DFT results

When AsMg2Na2Sb (space group P4mm) is calculated with DD-r2SCANH, the calculated VBM–CBM gap is 1.7 eV.